Simulation summary

Task: estimate the AM05 result for NiPt3Si8 (space group Pm-3m) (+2.4% biaxial strain in the (110) plane).
Answer: mean density of states in a window of roughly ±0.4 eV centred on E_F 0.339 states/eV per atom and mean biaxial stress (tension positive) 4.232 GPa

Q: What does DFT-r2SCAN give for the titanium niobium silicide TiNbSi4 (space group #12) (under biaxial strain of +3% in the (001) plane, other dimensions fixed)?
A: The theoretical E_gap is 0.00 eV.

Q: What does DFT-r2SCAN give for NbW2Mo3Co7 (space group R3m)?
A: The theoretical E_gap is 0.00 eV.

Q: What does evGW@r2SCAN give for GaB4N3P2 (space group R3m)?
A: The theoretical direct gap E_g,dir is 2.234 eV and the median of the energy distribution of optical transitions is 9.109 eV.

Task: estimate the DFT-PBEsol result for the calcium magnesium oxide Ca2MgO3 (space group #164).
Answer: lattice parameter a 3.251 Å, length of lattice vector c 7.971 Å, mass density 3.470 g cm⁻³ and average nearest-neighbor distance ⟨d_NN⟩ 2.279 Å

Task: estimate the PBEsol+D3(BJ) result for urea phase IV (CH4N2O) (under 1 GPa pressure).
Answer: theoretical E_gap 5.34 eV

Q: What does PET-OMAD-S (machine-learned potential) give for Ta3GaC2 (space group P63/mmc) (remark: without LO-TO splitting)?
A: The highest phonon wavenumber at q = 0 (without LO–TO splitting) is 654 cm^-1.

Task: estimate the r2SCAN+rVV10 result for the niobium gallium carbide Nb3GaC2 (space group #194).
Answer: mean density of states in a window of roughly ±0.4 eV centred on E_F 0.291 states/eV per atom

Q: What does DFT-PBEsol give for intermetallic Co2Pt2Ni3Al7 (space group #123) (with the lattice vectors of Ir2Pt2Ni3Al7)?
A: The theoretical E_gap is 0.00 eV.

Task: estimate the DFT-r2SCAN result for the sodium barium zinc antimonide NaBaZnSb (space group #216) (with the lattice vectors of NaBaHgSb).
Answer: theoretical direct gap E_g,dir 1.129 eV

When USb2 (P4/nmm) is measured, the formation enthalpy is -176 kJ/mol (298 K).
Task: estimate the DFT (LDA) result for the uranium antimonide USb2 (space group #129) (remark: not the ground state; doubtful: it includes the strain energy of another functional's geometry).
Answer: formation enthalpy -0.15 eV atom⁻¹

Task: estimate the DFT-r2SCAN result for CoPt3Ni4 (space group Imm2) (-1% biaxial strain in the (100) plane).
Answer: mean density of states in a window of roughly ±0.2 eV centred on E_F 0.894 states/eV per atom, spin polarisation in the vicinity of the Fermi level -71.72 %, max. atomic spin moment m_s 2.191 μB, strain energy E_s 2.442 meV per atom and mean biaxial stress (tension positive) -3.220 GPa

Task: estimate the TM result for α-WP2 (strained +3.38% in shear between [010] and [100]).
Answer: mean density of states in a window of roughly ±0.2 eV centred on E_F 0.292 states/eV per atom

Q: What does RPA@r2SCAN give for BSe (space group #194)?
A: The formation enthalpy is 1.00 eV atom⁻¹.

Task: estimate the DFT-r2SCAN result for intermetallic Nb3Pt5 (space group #123).
Answer: bulk modulus 241 GPa

Task: estimate the r2SCAN+D4 result for C6H18AlCl3N2 (space group #62) (+2% uniaxial deformation along [100]).
Answer: electron effective mass m* 1.13 m_0